DFT results

formula & space group & case & method & ΔH$_f$ [eV/atom] \\
\hline
Y$_2$Mn$_2$CSi$_2$ & C2/m, No. 12 & ferromagnetic & GGA-PBEsol & -0.71 \\
C$_6$H$_{14}$N$_4$O$_4$Se$_2$ & P$\bar{1}$, No. 2 & - & r2SCAN+D3(BJ)-ATM & -0.41 \\